Computed values

Sc4CuC2Sb in P-6m2, Ge substituting for Sb, 1 in 4 by r2SCAN => lattice constant a 3.386 Å, lattice constant c 13.48 Å, change in volume per atom -0.908 %